formula; system; functional; remark; result
substitutional Pt on the Zr site in amorphous ZrB2; mean over sites; RPBE on r2SCAN geometries; "not checked against measurements; a learned potential made the glass; some hops differ from the host atom's; sites were chosen for an easy hop of the host's atom"; binding energy to a neighboring Zr vacancy (positive = attractive) 0.39 eV
Sn on Zr's site in amorphous Ni50Zr50; mean over sites; RPBE on r2SCAN geometries; "not checked against measurements; a learned potential made the glass; only 2 sites gave a value; sites were chosen for an easy hop of the host's atom"; "binding energy to a neighboring Zr vacancy (positive = attractive) 0.04 eV; energy barrier for hopping into an adjacent Zr vacancy 0.26 eV"
V on Zr's site in amorphous Cu50Zr50; mean over sites; PBEsol on r2SCAN geometries; "not checked against measurements; a learned potential made the glass; only 1 site gave a value; sites were chosen for an easy hop of the host's atom"; "binding energy to a neighboring Zr vacancy (positive = attractive) -0.37 eV; energy barrier for hopping into an adjacent Zr vacancy 0.69 eV"
Ag on Zr's site in amorphous Ru50Zr50; mean over sites; PBEsol on r2SCAN geometries; "not checked against measurements; a learned potential made the glass; only 1 site gave a value; sites were chosen for an easy hop of the host's atom"; binding energy to a neighboring Zr vacancy (positive = attractive) -0.03 eV
Nb on Zr's site in amorphous Cu50Zr50; mean over sites; PBEsol on r2SCAN geometries; "not checked against measurements; a learned potential made the glass; only 1 site gave a value; sites were chosen for an easy hop of the host's atom"; "binding energy to a neighboring Zr vacancy (positive = attractive) -0.36 eV; energy barrier for hopping into an adjacent Zr vacancy 0.47 eV"
substitutional Nb on the Zr site in amorphous ZrB2; mean over sites; RPBE on r2SCAN geometries; "not checked against measurements; a learned potential made the glass; sites were chosen for an easy hop of the host's atom"; "binding energy to a neighboring Zr vacancy (positive = attractive) -0.06 eV; energy barrier for hopping into an adjacent Zr vacancy 1.96 eV; Ea(vacancy hop) − Ea(Zr self-hop), from barrier difference minus vacancy binding 0.69 eV"